Computed values

crystal; case; method; remark; result
amorphous InGaZnO_x (In/Ga/Zn molar ratio 1/3/2); "Zn atom (bonded to 4 O; 3.64 Å from the defect) at interstitial H (charge -1; as H on metal; nearest metals Ga at 1.5 Å, Zn at 2.5 Å, In at 2.5 Å, Ga at 3.0 Å and Zn at 3.4 Å)"; LAK on r2SCAN geometries; "such values missed their lab check; a learned potential made the glass; usually not the lowest form at this charge"; ⁶⁷Zn quadrupole coupling C_Q (eQV_zz/h) 20.9 MHz
amorphous InGaZnO4 quenched at 3 K/ps; "Zn atom (bonded to 4 O; 2.94 Å from the defect) at interstitial H (charge -1; as a hydroxyl; nearest metals Ga at 2.4 Å, Zn at 2.5 Å, Zn at 2.9 Å, Zn at 2.9 Å and Ga at 3.1 Å)"; LAK on r2SCAN geometries; "such values missed their lab check; a learned potential made the glass; metals trap two of the electrons, and in HSE06 such forms are almost never as stable as charge +1"; ⁶⁷Zn quadrupole coupling C_Q (eQV_zz/h) 36.6 MHz
amorphous InGaZnO_x (In/Ga/Zn molar ratio 1/2/1); Zn atom (bonded to 4 O at 1.93 to 2.03 Å), melt-quench model no. 4, without defects; r2SCAN; "such values missed their lab check; a learned potential made the glass"; "⁶⁷Zn quadrupole coupling C_Q (eQV_zz/h) 36.6 MHz; η (EFG) 0.39"
a-InZnO (In:Zn = 1:3); Zn atom (bonded to 4 O at 1.96 to 2.00 Å), melt-quench model no. 4, without defects; HSE06 on r2SCAN geometries; "such values missed their lab check; a learned potential made the glass"; ⁶⁷Zn quadrupole coupling C_Q (eQV_zz/h) -13.5 MHz
amorphous In-Ga-Zn oxide (In:Ga:Zn = 1:1:4); Zn atom (bonded to 4 O at 1.93 to 2.14 Å), defect-free, quenched sample 1; HSE06 on r2SCAN geometries; "such values missed their lab check; a learned potential made the glass"; ⁶⁷Zn quadrupole coupling C_Q (eQV_zz/h) 33.5 MHz
amorphous InGaZnO_x (In/Ga/Zn molar ratio 1/3/6); "Zn atom (bonded to 3 O; to 4 O without the defect; 1.66 Å from the defect) at an O vacancy (charge 0; the missing O was bonded to 4 Zn; nearest metals Zn at 1.6 Å, Zn at 1.7 Å, Zn at 1.8 Å, Zn at 1.9 Å and Zn at 2.7 Å)"; HSE06 on r2SCAN geometries; "such values missed their lab check; a learned potential made the glass"; ⁶⁷Zn quadrupole coupling C_Q (eQV_zz/h) -20.2 MHz
amorphous In-Ga-Zn oxide (In:Ga:Zn = 10:1:1); "Zn atom (bonded to 4 O; 2.76 Å from the defect) at an O vacancy holding two H (charge +2; as one H on metal and a hydroxyl; the missing O was bonded to 2 In, 1 Ga and 1 Zn; nearest metals In at 2.1 Å, Zn at 2.2 Å, In at 2.2 Å, Ga at 2.4 Å and Ga at 3.7 Å)"; HSE06 on r2SCAN geometries; "such values missed their lab check; a learned potential made the glass"; ⁶⁷Zn quadrupole coupling C_Q (eQV_zz/h) 28.7 MHz
amorphous InGaZnO_x (In/Ga/Zn molar ratio 5/1/6); "Zn atom (bonded to 4 O; 3.32 Å from the defect) at an O vacancy holding one H (charge -1; as H on metal; the missing O was bonded to 1 In and 3 Zn; nearest metals Zn at 1.6 Å, Zn at 1.8 Å, In at 2.0 Å, Zn at 2.2 Å and Zn at 3.1 Å)"; r2SCAN; "such values missed their lab check; a learned potential made the glass; it may ionize in a larger cell; metals trap two of the electrons, and in HSE06 such forms are almost never as stable as charge +1"; "⁶⁷Zn quadrupole coupling C_Q (eQV_zz/h) 25.1 MHz; η (EFG) 0.51"
a-InZnO (In:Zn = 1:1); "Zn atom (neighbours O at 1.91, 1.96, 1.97 and 2.04 Å; nearest metal In at 2.91 Å; 3.96 Å from the defect) at interstitial H (charge +1; as a hydroxyl; nearest metals In at 2.3 Å, Zn at 2.5 Å, In at 2.6 Å, In at 2.6 Å and In at 2.9 Å)"; r2SCAN; "such values missed their lab check; a learned potential made the glass"; "⁶⁷Zn quadrupole coupling C_Q (eQV_zz/h) 13.9 MHz; η (EFG) 0.42"
amorphous InGaZnO_x (In/Ga/Zn molar ratio 3/2/1); "Zn atom (bonded to 4 O; 3.79 Å from the defect) at an O vacancy (charge +2; the missing O was bonded to 2 In and 1 Ga; nearest metals In at 2.2 Å, Ga at 2.3 Å, In at 2.6 Å, In at 3.0 Å and Ga at 3.4 Å)"; LAK on r2SCAN geometries; "such values missed their lab check; a learned potential made the glass"; ⁶⁷Zn quadrupole coupling C_Q (eQV_zz/h) 21.5 MHz
amorphous In-Zn oxide (In:Zn = 1:5); "Zn atom (bonded to 4 O; 3.27 Å from the defect) at an O vacancy (charge +2; the missing O was bonded to 4 Zn; nearest metals Zn at 1.9 Å, Zn at 2.3 Å, Zn at 2.3 Å, Zn at 2.6 Å and Zn at 3.1 Å)"; LAK on r2SCAN geometries; "such values missed their lab check; a learned potential made the glass"; ⁶⁷Zn quadrupole coupling C_Q (eQV_zz/h) -16.0 MHz
amorphous InGaZnO_x (In/Ga/Zn molar ratio 2/1/2); "Zn atom (bonded to 4 O; 3.47 Å from the defect) at an O vacancy holding two H (charge 0; as two H on metals; the missing O was bonded to 2 In and 2 Zn; nearest metals In at 2.2 Å, In at 2.2 Å, Zn at 2.6 Å, Zn at 3.1 Å and In at 3.7 Å)"; HSE06 on r2SCAN geometries; "such values missed their lab check; a learned potential made the glass"; ⁶⁷Zn quadrupole coupling C_Q (eQV_zz/h) -24.4 MHz
a-GaZnO (Ga:Zn = 1:1); Zn atom (bonded to 4 O at 1.93 to 2.14 Å), melt-quench model no. 2, without defects; r2SCAN with semicore states; "such values missed their lab check; a learned potential made the glass"; ⁶⁷Zn quadrupole coupling C_Q (eQV_zz/h) 24.8 MHz
amorphous InGaZnO_x (In/Ga/Zn molar ratio 1/1/2); Zn atom (bonded to 4 O at 1.90 to 2.26 Å), melt-quench model no. 4, without defects; r2SCAN with semicore states; "such values missed their lab check; a learned potential made the glass"; ⁶⁷Zn quadrupole coupling C_Q (eQV_zz/h) 39.7 MHz
a-GaZnO (Ga:Zn = 1:5); Zn atom (bonded to 4 O at 1.90 to 2.01 Å) (the lower in coupling of 2 such), melt-quench model no. 2, without defects; r2SCAN; "such values missed their lab check; a learned potential made the glass"; "⁶⁷Zn quadrupole coupling C_Q (eQV_zz/h) -17.1 MHz; η (EFG) 0.32"
amorphous In-Ga-Zn oxide (In:Ga:Zn = 5:1:3); "Zn atom (bonded to 4 O; 3.95 Å from the defect) at an O vacancy holding two H (charge +2; as one H on metal and a hydroxyl; the missing O was bonded to 3 In and 1 Ga; nearest metals Ga at 1.8 Å, In at 2.3 Å, In at 2.3 Å, In at 2.3 Å and In at 3.5 Å)"; HSE06 on r2SCAN geometries; "such values missed their lab check; a learned potential made the glass"; ⁶⁷Zn quadrupole coupling C_Q (eQV_zz/h) 23.2 MHz
amorphous InGaZnO_x (In/Ga/Zn molar ratio 4/2/3); "Zn atom (bonded to 5 O; 3.50 Å from the defect) at an O vacancy holding one H (charge +1; as H on metal; the missing O was bonded to 1 In, 1 Ga and 1 Zn; nearest metals Ga at 1.9 Å, Zn at 2.3 Å, In at 2.6 Å, Zn at 3.0 Å and In at 3.5 Å)"; LAK on r2SCAN geometries; "such values missed their lab check; a learned potential made the glass"; ⁶⁷Zn quadrupole coupling C_Q (eQV_zz/h) -8.9 MHz
a-InZnO (In:Zn = 1:2); "Zn atom (bonded to 3 O; to 4 O without the defect; 1.90 Å from the defect) at an O vacancy (charge 0; the missing O was bonded to 2 In and 2 Zn; nearest metals In at 1.5 Å, Zn at 1.9 Å, In at 2.6 Å, Zn at 3.0 Å and Zn at 3.0 Å)"; LAK on r2SCAN geometries; "such values missed their lab check; a learned potential made the glass"; ⁶⁷Zn quadrupole coupling C_Q (eQV_zz/h) -21.3 MHz
amorphous InGaZnO_x (In/Ga/Zn molar ratio 4/1/1); "Zn atom (bonded to 5 O; to 4 O without the defect; 2.74 Å from the defect) at interstitial H (charge -1; as a hydroxyl; nearest metals Zn at 2.3 Å, Ga at 2.5 Å, In at 2.5 Å, Zn at 2.7 Å and Ga at 2.8 Å)"; r2SCAN; "such values missed their lab check; a learned potential made the glass; it may ionize in a larger cell; metals trap two of the electrons, and in HSE06 such forms are almost never as stable as charge +1"; "⁶⁷Zn quadrupole coupling C_Q (eQV_zz/h) -24.9 MHz; η (EFG) 0.83"
amorphous InGaZnO_x (In/Ga/Zn molar ratio 2/1/1); "Zn atom (bonded to 4 O; 3.83 Å from the defect) at an O vacancy (charge 0; the missing O was bonded to 2 In and 1 Ga; nearest metals Ga at 1.6 Å, In at 1.7 Å, In at 2.2 Å, Zn at 3.8 Å and In at 3.9 Å)"; LAK on r2SCAN geometries; "such values missed their lab check; a learned potential made the glass"; ⁶⁷Zn quadrupole coupling C_Q (eQV_zz/h) -16.8 MHz
amorphous In-Ga-Zn oxide (In:Ga:Zn = 2:1:3); "Zn atom (bonded to 4 O; 3.92 Å from the defect) at an O vacancy holding one H (charge +1; as H on metal; the missing O was bonded to 2 In, 1 Ga and 1 Zn; nearest metals In at 2.1 Å, In at 2.3 Å, Ga at 2.3 Å, Zn at 3.0 Å and Zn at 3.4 Å)"; LAK on r2SCAN geometries; "such values missed their lab check; a learned potential made the glass; the sign means little, as η is near 1"; ⁶⁷Zn quadrupole coupling C_Q (eQV_zz/h) -18.1 MHz
amorphous Ga-Zn oxide (Ga:Zn = 5:1); Zn atom (bonded to 4 O at 1.89 to 2.24 Å), defect-free, quenched sample 1; r2SCAN with semicore states; "such values missed their lab check; a learned potential made the glass"; ⁶⁷Zn quadrupole coupling C_Q (eQV_zz/h) 37.3 MHz
amorphous InGaZnO_x (In/Ga/Zn molar ratio 3/1/2); "Zn atom (bonded to 4 O; 2.92 Å from the defect) at an O vacancy (charge +2; the missing O was bonded to 1 In, 1 Ga and 2 Zn; nearest metals Ga at 1.9 Å, In at 2.4 Å, Zn at 2.4 Å, Zn at 2.9 Å and Zn at 3.0 Å)"; LAK on r2SCAN geometries; "such values missed their lab check; a learned potential made the glass; includes a lasting rearrangement of the glass"; ⁶⁷Zn quadrupole coupling C_Q (eQV_zz/h) 15.3 MHz